Computed values

Hf₂CN(101) slab (space group #141), t_film = 8.1 Å / rev-vdW-DF2 / work function: 2.7 eV
In₂CuAu₇Sb₂ (space group #12), neutral native Cu interstitial, 24 atoms per supercell / DFT-HSE06 (remark: doubtful: the cells may differ in a second way, such as a distortion that only some of them made, so their differences needn't come from the stated change) / density of states within about 0.4 eV of the Fermi level: 0.310 states/eV per atom